First-principles data

CaGa2I6 [R3] | r2SCAN+rVV10 | equilibrium crystal shape (ECS) elongation 1
BaSnF6 [R-3] | r²SCAN | equilibrium crystal shape (ECS) elongation 1.49 | flatness of the Wulff construction 1 | fraction of the Wulff shape covered by the predominant {hkl} family 68 % | area-weighted mean surface energy from the Wulff construction 0.33 J m⁻² | nanoparticle formation energy (size 5 nm) -3.329 eV atom⁻¹ | sphericity Ψ of the equilibrium particle shape 0.89